Computed values

HSE06 + spin-orbit coupling run on Y7ScO12 (space group #15), p-type carriers (remark: The holes are so heavy that they may hop rather than move in bands, which the calculation assumes) finished: Seebeck coefficient α for a doping density of 1e+18/cm³ at 600 K = 806 uV/K, Seebeck coefficient α for a doping density of 1e+19/cm³ at 600 K = 608 uV/K, Seebeck coefficient α for a doping density of 1e+20/cm³ at 600 K = 409 uV/K, Seebeck coefficient α for a doping density of 1e+21/cm³ at 600 K = 209 uV/K
r²SCAN + spin-orbit coupling run on lithium strontium orthosilicate (Li2SrSiO4) (space group #152), negative charge carriers (e⁻) finished: Seebeck coefficient α for a doping density of 1e+18/cm³ at 600 K = -533 uV/K, Seebeck coefficient α for a doping density of 1e+19/cm³ at 600 K = -336 uV/K, Seebeck coefficient α for a doping density of 1e+20/cm³ at 600 K = -156 uV/K, Seebeck coefficient α for a doping density of 1e+21/cm³ at 600 K = -42 uV/K